c-BP, F$_{\mathrm{P}}$ defect, neutral, F relaxed off the site
functional: PBEsol (partly with r2SCAN force constants) + T-matrix and Boltzmann transport
remark: the same calculation in r2SCAN missed its lab check; from a small supercell, whose images affect the defect strongly
lattice thermal conductivity at 300 K (1e17 defects/cm³): 491 W/(m K)
lattice thermal conductivity at 300 K (1e18 defects/cm³): 457 W/(m K)
lattice thermal conductivity at 300 K (1e19 defects/cm³): 323 W/(m K)
lattice thermal conductivity at 300 K (1e20 defects/cm³): 138 W/(m K)
lattice thermal conductivity at 300 K (1e21 defects/cm³): 47.1 W/(m K)

Pd$_5$Ba (space group P6/mmm, #191), r2SCAN structure
functional: LAK
mean Fermi velocity: 4.07 ×10⁵ m/s

the gas-phase dissociation Mo(O)EtCl⁻ (rearranged) → MoOCl + C2H5⁻
functional: ωB97M-V//ωB97X-D3(BJ)
remark: not checked against measurements
dissociation energy at 0 K: 5.34 eV

amorphous InGaZnO$_4$ with a low mass density of 5.53 g cm⁻³, In atom (bonded to 5 O; 3.66 Å from the defect) at an O vacancy holding one H (charge +1; as H on metal; the missing O was bonded to 3 Ga and 1 Zn; nearest metals Ga at 2.1 Å, Zn at 2.2 Å, Ga at 2.4 Å, Ga at 2.5 Å and Ga at 3.1 Å)
functional: HSE06 on r2SCAN geometries
remark: such values missed their lab check, which had only other elements; a learned potential made the glass; the structure isn't a minimum in HSE06
quadrupole coupling C_Q of ¹¹⁵In: 346 MHz

Ir (space group Fm-3m), free-standing 3.11 nm thick (111) film, 14 atomic layers, with 7.8 H atoms/nm² adsorbed in an ordered layer on the top face, 300 K, current along [1-21]
functional: r2SCAN
remark: not checked against measurements
ballistic conductance per width (Fermi level shifted by -0.2 eV): 59.9 G₀/nm
ballistic conductance per width (Fermi level shifted by -0.1 eV): 59.9 G₀/nm
ballistic conductance per width (Fermi level shifted by +0.1 eV): 60.4 G₀/nm
ballistic conductance per width (Fermi level shifted by +0.2 eV): 60.3 G₀/nm

Mo(111) slab with a SiH$_3$ adsorbate layer, 1.2 nm² cell
functional: optB88-vdW//rev-vdW-DF2
mean formation energy per adsorbate (0.8 per nm², against SiH4(g) and H2(g)): -2.37 eV
mean formation energy per adsorbate (5.0 per nm², against SiH4(g) and H2(g)): -2.65 eV
mean formation energy per adsorbate (5.8 per nm², against SiH4(g) and H2(g)): -2.67 eV

bare Si(100), with buckled dimers (p(2×2)), surface Si atom (bonded to 3 Si, and to C of the adsorbate; 0.4 Å below the adsorbate-free surface's top heavy atom) beside intact adsorbed EtCOOH, coverage 0.85 per nm²
functional: r2SCAN+rVV10
shortest bond length Si-Si: 2.33 Å
longest bond length Si-Si: 2.34 Å
bond length Si-C (to the adsorbate): 2.03 Å

monoclinic HfO$_2$, C$_{\mathrm{O}}$-C$_{\mathrm{O}}$ complex, charge +1, at a 3-fold site of O, C1 symmetry, local vibrational mode: the only one, mainly a stretch of C-C
functional: PBEsol at r2SCAN's lattice
remark: its lab check passed, but had no case like this
harmonic wavenumber: 1606 cm-1